DFT results

| Crystal | Space group | System | Theory | Remark | Residual resistivity [μΩ cm] | Residual resistivity per defect concentration [μΩ cm per % of sites] |
|---|---|---|---|---|---|---|
| TiSi2 | Fddd, orthorhombic | randomly placed Zr atoms on Ti sites, concentration 36% on the titanium sublattice, 11.9 per 100 sites overall, frozen ions, orientationally averaged | PBEsol + Kubo-Greenwood | the extrapolation to zero broadening is over 20% unsure; may be somewhat high, as the method gives the perfect crystal a resistivity too | 4.4 | 0.37 |